First-principles data

Compound  Space group  System  Theory  Remark  Result
CaMg4Ag2  P42/mnm  -  DFT-PBEsol  -  softest optical mode frequency at q = 0 (negative if unstable) 48.65 cm-1
Mo$_2$ZrSe$_4$Te$_2$  -  neutral Te vacancy (VTe) (next to 1 Mo and 2 Zr) in a sheet, 27-atom simulation cell  DFT (LDA)  -  D(E) averaged from about 0.4 eV below to about 0.4 eV above E$_F$ 0.447 states/eV per atom
ordered Ba$_{0.5}$Sr$_{0.5}$TlI$_3$  R3, no. 146  Te substituting for I (TeI) (site 1 of 2), 8.33% Te substitution  DFT-PBEsol  doubtful: the moment doesn't fit the electron count, so bands are partly filled on this k-mesh  total magnetic moment per cell 0.778 Bohr magnetons; largest local spin magnetic moment μ$_{spin}$ 0.253 Bohr magnetons
Ir$_8$Nb  I4/mmm, no. 139  -  HSEsol  -  D(E) averaged from about 0.4 eV below to about 0.4 eV above E$_F$ 0.701 states/eV per atom
(110)-oriented FeRbCs$_2$F$_6$ surface  Fm$\bar{3}$m, no. 225  6.5 Å thick layer  DFT (LDA)  -  largest local spin magnetic moment μ$_{spin}$ 4.266 Bohr magnetons
Sn6CGe5  P1  Si substituting for Ge (site 5 of 5), 1 in 10  rMS-RPBEl  doubtful: it includes the strain energy of another functional's geometry  substitutional energy 0.3 eV
(110)-oriented Cu$_2$ScY surface  P4/mmm, no. 123  7.0 Å thick layer  DFT-r2SCAN  -  average nearest-neighbor distance 2.737 angstrom; distance between the top and bottom atomic planes of the slab 4.994 angstrom; minimum nearest-neighbour distance 2.631 angstrom
ScMnPt2  P4/mmm  neutral Sc vacancy, 32-atom cell, from the pure elements  DFT-r2SCAN  -  formation energy 2.9 eV